Calculated properties

According to r²SCAN+U, Ca3 Mn8 O16 Sr1 (Pmn2₁) has a largest atomic magnetic moment of 3.37 μB, a saturation magnetization of 0.00 T and a FM stabilisation energy against the most favourable competing order of -35 meV per magnetic atom.
According to HSE06, Mn7 O8 (Fm3̄m) (remark: the magnetic order is undecided) has a largest atomic magnetic moment of 4.25 μB, a saturation magnetization of 0.21 T and a FM stabilisation energy against the most favourable competing order of -68 meV per magnetic atom.
At the r2SCAN level, Ga2 Sb1 Si1 Y4 (Cmcm) (remark: the magnetic order is undecided) shows a largest atomic magnetic moment of 0.11 μB, a saturation magnetization of 0.04 T and an absolute value of the spin polarization at EF of 8 %.
At the r²SCAN+U level, Ba16 Cu7 La1 O48 Ta1 Te7 (P2/m) (remark: the magnetic order is undecided) shows a largest atomic magnetic moment of 0.72 μB, a saturation magnetization of 0.01 T and a FM stabilisation energy against the most favourable competing order of -12 meV per magnetic atom.